First-principles data

With optPBE-vdW, we obtain for Sr4IrPt3Si4 [I-42m] (remark: doubtful: it includes the strain energy of another functional's geometry) an energy relative to the composition-weighted average of SrIrSi and SrPtSi in their P4/nmm forms of 0.843 meV atom⁻¹.